Simulation summary

formula; system; functional; result
first intermediate (INT1) of the Ti(OH)₃-OTi(OH)₃ + HF₂⁻ reaction in water (Ti–O bond cleavage, cluster model of TiO₂); "2 further explicit waters, etchant at 1 mol/L, a path on which the metal first binds the new group; at this point: with the bond whole and a new group other than water on the metal"; B3LYP-D4/C-PCM; "Ti-O distance (bond to the leaving group) 1.825 Å; Ti-F distance (new bond) 1.850 Å; angle between the new bond and the bond to the leaving group 96 degrees"
the second transition state in the aqueous cleavage of the Ti-O bond of TiF3-OSi(OH)3 (a cluster model of a silicate of Ti) by HCl; "3 further explicit waters, etchant at 1 mol/L, its parts already together, a path on which the metal first binds the new group; at this point: H transfer"; B3LYP-D4/C-PCM; "Ti-O distance (bond to the leaving group) 2.038 Å; magnitude of the imaginary frequency 515 cm-1"